Simulation summary

Task: estimate the rev-vdW-DF2 result for W2Ti2SeSTe6 [Pm].
Answer: volume 25 Å³ per atom